PET-MAD-S 1.6 (machine-learned potential) run on tetragonal HfRhPtZn (I-4m2), Pt_Zn^{0}, 32-site supercell, all Δμ = 0 relative to the elemental phases finished: formation energy = -0.3 eV